| formula | symmetry | method | remark | energy of mixing ΔE_mix (reference states: YbIn and GdIn, both in space group Pm-3m) [meV per atom] |
|---|---|---|---|---|
| trigonal YbGd2In3 intermetallic | P-3m1 | HSE03 | doubtful: it includes the strain energy of another functional's geometry | 4.805 |